{"formula": "amorphous HfO2 between Ti3AlC(001) electrodes", "case": "Al atom (bonded to 1 O at 1.85 Å and 6 Ti at 2.73 to 2.85 Å; bonded to the added O; 0.3 Å into the electrode from the electrode's outer plane) at interstitial O (1.2 Å outside the electrode's outer plane) in a stack", "xc": "r2SCAN ΔSCF", "remark": "atoms' shifts narrowly missed their lab check; one small model of the interface; includes a wider rearrangement of the stack; the stack's own moments are left out; the frozen core made Al's shifts 12% off in test molecules", "Al 2p binding energy shift with respect to the same atom without the defect [eV]": 0.65}